Relaxed structures from a DFT study of the gas-phase protolysis In(NH2)F2 + NH3 → In(NH2)2F + HF

They can include metastable forms and fragments. Learned potentials proposed many of the starting structures.

The reactants' complex (2 F, 5 H, 1 In and 2 N atoms, singlet), relaxed in ωB97X-D3(BJ):
10
pbc="F F F"
In -0.55 -0.111 0.573
F 0.084 0.946 2.112
F -2.222 0.592 -0.201
N 0.015 -2.035 0.303
H -0.737 -2.636 -0.013
H 0.414 -2.459 1.132
N 0.633 1.245 -0.829
H 1.113 1.923 -0.243
H 1.307 0.799 -1.442
H -0.057 1.735 -1.393
